DFT results

At the DFT (LDA) level, K2AgInBr6 in Fm-3m shows a computed E_gap of 0.00 eV.

At the DFT-PBEsol level, Be3ZnS2Te2(11-20) surface in R3m (film thickness 9.6 Å) shows a computed E_gap of 1.71 eV.

According to HSE06@PBE, Cd2InGa3O8 in R-3m has a computed E_gap of 2.69 eV.

According to DFT-PBE, the (11-20) surface of cadmium monosulfide (CdS) in P63/mmc (film thickness 11.5 Å) has a computed E_gap of 1.30 eV. As measured, bulk CdS (hexagonal (greenockite)) has a band gap of 2.42 eV (direct).

According to DFT-HSE06, chromous fluoride (CrF2) in P21/c has a computed E_gap of 3.72 eV.

According to DFT-PBE, HfTiZr2O8 in P1 has a computed E_gap of 3.14 eV.

According to DFT-PBE, a sheet of CdZnCl4 in P2/m (1L) has a computed E_gap of 4.10 eV.

According to DFT-PBE, GeSi2N4(010) surface in P21/m (film thickness 7.5 Å) has a computed E_gap of 0.95 eV.